DFT results

Task: estimate the DFT-HSE06 result for FeLaBa2O5 in P21/c.
Answer: sizes of the largest moments within atomic spheres (Fe) 3.75 μB and sizes of the largest moments within atomic spheres (O) 0.18 μB

Task: estimate the r2SCAN + SOC result for Bi2FrF7 in Cmmm.
Answer: valence spin splitting 0.00 meV, valence spin splitting coefficient α 0.00 eV Å, conduction spin splitting 0.00 meV and conduction spin splitting coefficient α 0.00 eV Å

Task: estimate the DFT-r2SCAN result for CoFe2Si in Pmmm.
Answer: interband ε2 (3 eV) 17 and interband ε2 (5 eV) 7.6

Q: What does DFT-r2SCAN give for Pd3IrB2 in C2/m?
A: The interband ε2 (0.5 eV) is 59, the interband ε2 (0.75 eV) is 40, the interband ε2 (1 eV) is 38, the interband ε2 (1.25 eV) is 31, the interband ε2 (1.5 eV) is 22 and the interband ε2 (2 eV) is 18.

Q: What does DFT-r2SCAN give for Sc2Ag3GeSe6 in C2/m?
A: The plasma frequency is 1.85 eV, the rms Fermi velocity is 3.57 ×10⁵ m/s, the resistivity times mean free path is 56.0 ×10⁻¹⁶ Ω m², the lowest plasma frequency is 1.60 eV, the highest plasma frequency is 2.19 eV and the resistivity times mean free path along best axis is 42.2 ×10⁻¹⁶ Ω m².

Q: What does r2SCAN+U+rVV10 give for VCdBr4 in C2/m?
A: The hole density of states mass is 10 m_e, the effective density of valence states at 300 K is 8.5e+20 per cm³ and the distance to the next valence band of its spin is 0.03 eV.

Task: estimate the DFT-r2SCAN result for Bi2S3O12 in C2/c.
Answer: hole mass (along b) 1.4 m_e, hole mass (at 7° from a) 2.1 m_e and hole mass (at 7° from the normal to the ab plane) 6.0 m_e

Q: What does DFT-r2SCAN give for Cu11Y3 in Immm?
A: The colour CIELAB (L*) is 80, the colour CIELAB (a*) is 2, the colour CIELAB (b*) is 1 and the colour CIELAB (C*) is 3.

Task: estimate the r2SCAN+U result for Mn2NbV3O12 in P1.
Answer: shear modulus 48.4 GPa, Young's modulus 124 GPa, Poisson ratio 0.28, density 4.34 g/cm³, hydrostatic bulk modulus 84.0 GPa and universal anisotropy index 0.85

Task: estimate the DFT-r2SCAN result for In2ZnCa2 in C2/m.
Answer: resistivity times mean free path along worst axis 27.4 ×10⁻¹⁶ Ω m²

Task: estimate the DFT-r2SCAN result for Au14CuSb in Amm2.
Answer: resistivity times mean free path along worst axis 14.4 ×10⁻¹⁶ Ω m²

Task: estimate the r2SCAN+U result for NiCu2F6 in C2/m.
Answer: volume 11.2 Å³ per atom

Q: What does DFT-r2SCAN give for Rh2CaSr7O12 in R32?
A: The site moments (Rh) is 0.53 μB.

Q: What does DFT-r2SCAN give for PtAu2Ga6 in Immm?
A: The formation energy is -0.37 eV per atom.

Q: What does DFT-r2SCAN give for ZnMg3Ba4 in Pmm2?
A: The states at the Fermi level is 0.87 per eV per atom.

Q: What does DFT-r2SCAN give for PtRhW2 in Cmmm?
A: The mean Bader basin volume (W) is 13.8 Å³, the mean Bader basin volume (Rh) is 15.1 Å³ and the mean Bader basin volume (Pt) is 17.0 Å³.

Task: estimate the DFT-r2SCAN result for Co6GeSi in P4/mmm.
Answer: electrons per atom (filled shells, Co 3d) 7.9, band centre from the Fermi level (filled shells, Co 3d) -2.73 eV, electrons per atom (filled shells, Ge 4s) 1.4, band centre from the Fermi level (filled shells, Ge 4s) -10.32 eV, electrons per atom (filled shells, Ge 4p) 3.3 and band centre from the Fermi level (filled shells, Ge 4p) -5.00 eV

Task: estimate the DFT-r2SCAN result for RhNb in P4/mmm.
Answer: interband ε2 (3 eV) 19 and interband ε2 (5 eV) 16

Task: estimate the DFT-r2SCAN result for RhLa4Si3 in Pmm2.
Answer: formation energy -0.78 eV per atom

Task: estimate the r2SCAN+rVV10 result for NH4NaPO3F·H2O in Pc.
Answer: bulk over shear modulus 2.45, longitudinal sound speed 5.25 km/s, transverse sound speed 2.70 km/s, mean sound speed 3.02 km/s, Debye temperature 429 K and minimum lattice thermal conductivity 1.3 W/(m K)

Q: What does r2SCAN+rVV10 give for Ca4C3S in R3m?
A: The formation energy is -0.71 eV per atom.

Task: estimate the DFT-HSE06 result for InBiS2 in P21/m.
Answer: calculated least direct gap 0.25 eV and calculated band gap with spin-orbit coupling 0.00 eV

Q: What does DFT-r2SCAN give for TiU3Li4S8 in R-3m?
A: The formation energy is -1.69 eV per atom.

Q: What does DFT-r2SCAN give for Rh2Cm2O7 in Fd-3m?
A: The site moments (Rh) is -0.47 μB and the site moments (Cm) is 6.20 μB.

Task: estimate the r2SCAN+U result for Cs2CoP4O12 in P21/c.
Answer: largest spin moment within a sphere 2.65 μB, mean spin splitting in the top 1 eV of filled states 0.003 eV, mean spin splitting in the bottom 1 eV of empty states 0.001 eV and best other order less best altermagnet 0.0 meV per magnetic atom

Q: What does r2SCAN+rVV10 give for C8H12N2O2 in P21/c?
A: The electrons per atom (filled shells, N 2p) is 2.5 and the band centre from the valence band top (filled shells, N 2p) is -7.30 eV.

Q: What does DFT-HSE06 give for Li2USe3 in C2/m?
A: The calculated band gap is 2.00 eV.

Task: estimate the DFT-r2SCAN result for Sn4Cu3IrSr2 in P-4m2.
Answer: volume 22.2 Å³ per atom

Q: What does r2SCAN+rVV10 give for ReCsCl4 in Ama2?
A: The shear modulus is 7.2 GPa, the Young's modulus is 19.0 GPa, the Poisson ratio is 0.32, the density is 4.42 g/cm³, the hydrostatic bulk modulus is 17.8 GPa and the universal anisotropy index is 0.14.

Task: estimate the r2SCAN+rVV10 result for NpDy2Tl2S6 in C2/m.
Answer: hole mass (at 3° from c) 1.8 m_e, hole mass (along b) 2.8 m_e and hole mass (at 3° from the normal to the bc plane) 3.1 m_e

Q: What does r2SCAN+U give for Ni5P4O16 in P-1?
A: The magnetic moment is 0.00 μB per atom.

Task: estimate the DFT-r2SCAN result for Au2GeBi2 in P-1.
Answer: resistivity times mean free path along worst axis 23.9 ×10⁻¹⁶ Ω m²